Computed values

According to DFT-r2SCAN, an O vacancy holding one H in amorphous In-Sn-Zn oxide (In:Sn:Zn = 1:1:1) (charge +1, with H bonded to Zn at 1.79 Å, In at 2.09 Å, and 2.57 Å from the nearest O) (remark: a learned potential made the glass; this method's wavenumbers just missed their lab check) has a highest harmonic wavenumber of H of 1122 cm-1 and a Bader charge of H of -0.50 e. At the DFT-r2SCAN level, a regular Ge-Ge bond near the nitrided GeO2/Ge(001) interface (1.1 Å into the Ge from interface 2, total charge 0, reaction: among the atoms of Ge-Ge + NH3, a step that breaks Ge-N, Ge-Ge and N-H and forms Ge-H, Ge-H, Ge-O and Ge-N) (remark: one path at one site in one model; a more direct path may be much lower; an end point may not be fully relaxed; more than one step, with one saddle converged; the path dips below its start; not checked against measurements) shows a forward barrier of 1.69 eV. At the HISS level, a Si dangling bond (backed by three C) with added Cl near the interface of nitrided SiO2 on the polar faces of 4H-SiC (0.7 Å from interface 1 into the 4H-SiC, Si-face (0001) 4H-SiC in contact with nitrided SiO2) (remark: one site in one model; shallow levels aren't counted; a lower structure may be missing) shows a stable charge across the gap of 4H-SiC of 0.00 e. According to DD-PBE0 on HSE06 geometries, a lithium-for-zinc substitution paired with a tungsten-for-indium substitution in indium gallium zinc oxide (P2/m) (Ga and Zn ordered in rows, charge +1, spin 1/2, on the In site with 6 O at a mean 2.19 Å, about C1 symmetry, nucleus: In with 6 O at 2.13 to 2.29 Å, 3.34 Å from the atom with the most spin) (remark: sensitive to the k-mesh) has a quadrupole coupling eQVzz/h of ¹¹⁵In of 173 MHz and a net spin on the atom (in its Voronoi cell) of 0.017 electrons. At the HISS level, O on N's site near the interface of Si3N4 on the polar faces of Al0.25Ga0.75N (4.1 Å into the Al0.25Ga0.75N from interface 1, the metal face, (0001), of Al0.25Ga0.75N against Si3N4) (remark: one site in one model; shallow levels aren't counted) shows a stable charge with the Fermi level at the VBM of Al0.25Ga0.75N of 1 e and a stable charge with the Fermi level at the CBM of Al0.25Ga0.75N of -1 e. According to PBEsol on HSE06 geometries, a hafnium-for-aluminum substitution paired with an interstitial hydrogen atom in wurtzite aluminium nitride (P63mc) (charge +1, spin 1/2, about Cs symmetry, nucleus: N with 3 Al at 1.90 to 1.92 Å and 1 Hf at 2.06 Å, 2.19 Å from the atom with the most spin) (remark: this charge is never the stable one) has an isotropic ¹⁴N hyperfine coupling a of 5.20 MHz, an axial ¹⁴N hyperfine coupling b (A∥ = a + 2b) of 2.89 MHz, a quadrupole coupling eQVzz/h of ¹⁴N of -0.76 MHz and a net spin on the atom (in its Voronoi cell) of 0.053 electrons. At the B3LYP-D4/C-PCM level, the third transition state in the aqueous cleavage of the Si-Ge bond of Si(GeH3)(OH)2-GeH3 (a cluster model of SiGe) by HF with HCl (3 further explicit waters, etchant at 1 mol/L, its parts already together, associative path; at this point: Si-Ge breaks) shows a Si-Ge distance (bond to the leaving group) of 3.268 Å and a magnitude of the imaginary frequency of 46 cm-1. At the r²SCAN on r²SCAN+rVV10 geometries level, a surface Hf atom (bonded to 6 O, and to F of the adsorbate; 1.4 Å below the adsorbate-free surface's top heavy atom) beside intact adsorbed XeF2 on bare monoclinic HfO2(-111) (coverage 0.76 per nm²) (remark: at best metastable, as a reacted form is lower) shows a Bader charge of Hf (ground state) of 2.65 e and a Bader charge of Hf (with the core hole, counting its charge) of 2.80 e. According to r²SCAN ΔSCF on r²SCAN+rVV10 geometries, a Cl atom (bonded to W, and to Ir of the surface; Cl-W 2.82 Å, Cl-surface Ir 2.34 Å) of intact adsorbed WOCl4 on Ir(111), with a quarter layer of O in fcc hollows (2×2) (coverage 0.98 per nm²) (remark: its lab check passed, but had no case like this; partly dissociated, with a bond stretched by over 18%; at best metastable, as a reacted form is lower; a bond of the surface opens) has a core-level Cl 2p3/2 binding energy (from the Fermi level, calibrated to one measured line) of 197.39 eV. According to RPBE//rev-vdW-DF2, Cl atom transfer from adsorbed CH3Cl to the Al-terminated NiAl(100) surface, leaving CH3* has an activation barrier from the adsorbed reactant of 0.23 eV and an energy of the transition state relative to the gas-phase reactant of 0.22 eV. At the ωB97M-V//ωB97X-D3(BJ) level, the gas-phase formation of Re(HCOO)F5 and HF from ReF6 and HCOOH by protonolysis (remark: this method missed its lab check on transition metals' reaction enthalpies; strong spin-orbit coupling is left out) shows a reaction enthalpy at 298 K of 24.1 kJ/mol, a Gibbs energy of reaction at 100 °C and 1 bar of 38.7 kJ/mol, a Gibbs energy of reaction at 200 °C and 1 bar of 42.2 kJ/mol, a Gibbs energy of reaction at 300 °C and 1 bar of 45.5 kJ/mol and a Gibbs energy of reaction at 400 °C and 1 bar of 48.7 kJ/mol. At the r²SCAN+rVV10 level, the band of the Ti-Cl stretch of Cl bonded to Mo and Ti (one mode per cell) at the reacting site after the step TiCl3* → TiCl2* + Cl* (earlier: TiCl4 dissociates at its bond to Cl) on clean (110) surface of molybdenum (supercell cross-section 1.1 nm²) (remark: not checked against measurements; the product may have lower forms) shows an infrared intensity (per cell, field normal to the surface) of 1.9 km/mol. At the transition-state theory on ωB97M-V//r²SCAN+rVV10 level, the reaction Si3H8(g) + H* → SiH3* + Si2H6(g) (exchange with a surface group; the molecule's Si atom gives one of its own H atoms to the leaving group, and takes the surface's) at a surface Si atom on H-terminated Si(001)-(2×1) under +1.5% biaxial strain (periodic surface cell, 2.44 nm²) (remark: not checked against measurements) shows a log10 of the rate of crossing the barrier in s⁻¹ (from the gas at 1 Torr, per free site, 400 °C) of -9.4, a log10 of the rate of crossing the barrier in s⁻¹ (from the gas at 1 Torr, per free site, 600 °C) of -6.8, a log10 of the rate of crossing the barrier in s⁻¹ (from the gas at 1 Torr, per free site, 800 °C) of -5.2, a log10 of the rate of crossing the barrier in s⁻¹ (from the gas at 1 Torr, per free site, 1000 °C) of -4.0, a log10 of the rate constant of crossing the barrier in s⁻¹ (from the adsorbed state, 400 °C) of -1.9 and a log10 of the rate constant of crossing the barrier in s⁻¹ (from the adsorbed state, 600 °C) of 1.6. According to LAK with a full core hole on r²SCAN geometries, an O atom (neighbours Ga at 1.75 Å (which has 4 O), Ga at 1.78 Å (4 O)) in amorphous GaZnO_x (Ga/Zn = 5/1) (melt-quench model no. 5, without defects, 1 eV smearing, energy calibration from the experimental ZnO peak position) (remark: such values missed their lab check; a learned potential made the glass) has an onset of the O K-edge absorption (where the cross-section reaches 0.25 Mb) of 531.36 eV, a centroid of the O K-edge absorption (over 528 to 548 eV) of 538.45 eV, a peak energy of the O K-edge absorption (1st of 5 peaks) of 534.6 eV, a peak energy of the O K-edge absorption (2nd of 5 peaks) of 536.8 eV, a peak energy of the O K-edge absorption (3rd of 5 peaks) of 540.4 eV and a peak energy of the O K-edge absorption (4th of 5 peaks) of 544.3 eV. According to RPBE, a N3≡Ga• dangling bond near the SiO2/Al0.25Ga0.75N polar-face interfaces (0.6 Å into the Al0.25Ga0.75N from interface 1, the metal face, (0001), of Al0.25Ga0.75N against SiO2, total charge 0, reaction: Ga-H + H′2 → Ga-H′ + HH′) (remark: one path at one site in one model; not checked against measurements) has a reaction energy (final less initial state) of 0.00 eV. According to PBEsol ΔSCF on HSE06 geometries, a Ga atom (bonded to 2 N at 1.86 to 1.88 Å and 1 O at 1.91 Å; 1.8 Å from the defect's centre; 1.0 Å into the GaN from the interface at the Ga face (0001) of GaN) at an N vacancy (charge +3; 1.3 Å into the GaN from the interface at the Ga face (0001) of GaN) in a stack of GaN capped with SiO2 on its polar surfaces (remark: atoms' shifts narrowly missed their lab check; one small model of the interface; includes a wider rearrangement of the stack; atoms move off their sites; a final state kept from drawing electrons into an empty level; not converged with the cell's size) has a core-level Ga 2p binding-energy shift (relative to the mean line inside the GaN without the defect) of 2.25 eV and an initial-state part of the Ga 2p shift (relative to the mean line inside the GaN without the defect) of 2.15 eV. According to r²SCAN + transition-state theory with a kT/h prefactor, an unsaturated Ge bond with Ge_2Si back-bonds near the SiO2/Si0.25Ge0.75(001) interface, Si0.25Ge0.75 being strain-free (0.5 Å into the Si0.25Ge0.75 from interface 2, total charge +1, reaction: Ge-H → bare Ge + H in a nearby bond) (remark: one path at one site in one model; more than one step, with one saddle converged; a carrier stays in the bands, so the reacting atoms have another charge; the same calculation in HSE06 missed its lab check) has a log10 of the zero-point-corrected forward rate per second (at 125 °C) of -12.2, a log10 of the zero-point-corrected forward rate per second (at 400 °C) of -1.7, a log10 of the zero-point-corrected reverse rate per second (at 125 °C) of 4.8 and a log10 of the zero-point-corrected reverse rate per second (at 400 °C) of 8.3. According to r²SCAN+rVV10, a surface Zr atom (bonded to 6 O, and to C of the adsorbate; 1.1 Å below the adsorbate-free surface's top heavy atom) beside intact adsorbed CO on ZrO2(-111) (monoclinic, clean surface) (adsorbed at a surface density of 0.75 × 10¹⁴ per cm²) has a shortest bond length Zr-O of 2.06 Å, a longest bond length Zr-O of 2.28 Å and a bond length Zr-C (to the adsorbate) of 2.56 Å. According to PBEsol ΔSCF on HSE06 geometries, a Ga atom (bonded to 4 N at 1.89 to 2.33 Å and 1 H at 1.94 Å; bonded to the added H; 4.3 Å into the Al0.25Ga0.75N from the interface at the N face (000-1) of GaN) at interstitial H (charge +1; 2.3 Å into the Al0.25Ga0.75N from the interface at the N face (000-1) of GaN) in a stack of pseudomorphic Al0.25Ga0.75N on GaN(0001) (remark: atoms' shifts narrowly missed their lab check; one small model of the interface; the alloy is an ordered stand-in; includes this model's interface dipole) has a core-level Ga 2p binding-energy shift (relative to the mean line inside the GaN without the defect) of 1.10 eV, an initial-state part of the Ga 2p shift (relative to the mean line inside the GaN without the defect) of 1.20 eV and a final-state (screening) part of the Ga 2p shift (relative to the mean line inside the GaN without the defect) of -0.10 eV. At the LAK on r²SCAN geometries level, a Zn atom (bonded to 5 O; 2.91 Å from the defect) at interstitial H (charge +1; as a hydroxyl; nearest metals In at 2.5 Å, Ga at 2.6 Å, Zn at 2.6 Å, In at 2.6 Å and In at 2.7 Å) in amorphous phase of In-Ga-Zn-O with 3:1:1 cation stoichiometry (remark: such values missed their lab check; a learned potential made the glass; the sign means little, as η is near 1) shows a quadrupole coupling C_Q of ⁶⁷Zn of -10.4 MHz. At the r²SCAN+rVV10 level, an F atom (in F4Mo; bonded to Mo; F-Mo 1.83 Å; one of 2 alike) of reacted MoF6 (split into F3Mo (on N) and 3 × F (on Si)) on bare (0001) β-Si3N4 (adsorbed at a surface density of 0.67 × 10¹⁴ per cm²) (remark: the surface is metastable, as it has a lower form; other products may be lower) shows a height above the adsorbate-free surface's top heavy atom of 2.2 Å. According to rev-vdW-DF2, H atom transfer from adsorbed SiHF2 to the Si-terminated Mo5Si3(110) surface, leaving SiF2* (remark: not checked against measurements) has a reaction energy (each species adsorbed separately) of -0.04 eV. At the RPBE//rev-vdW-DF2 level, CH2OH on O/Ru(0001) at an O precoverage of 11.8 atoms/nm² (cell cross-section 1.02 nm^2) (remark: the same calculation in rev-vdW-DF2 missed its lab check on clean surfaces) shows a formation energy (against CH4(g), H2O(g) and H2(g)) of 2.06 eV and a change in adsorption energy from the clean surface (positive if weaker) of 0.36 eV. According to LAK on r²SCAN geometries, a Zn atom (bonded to 4 O; 3.54 Å from the defect) at interstitial H (charge -1; as a hydroxyl; nearest metals Zn at 2.3 Å, Zn at 2.4 Å, Zn at 2.6 Å, Zn at 2.7 Å and Ga at 3.0 Å) in amorphous GaZnO_x (Ga/Zn = 1/2) (remark: such values missed their lab check; a learned potential made the glass; metals trap two of the electrons, and in HSE06 such forms are almost never as stable as charge +1; includes a lasting rearrangement of the glass) has a quadrupole coupling C_Q of ⁶⁷Zn of 23.5 MHz.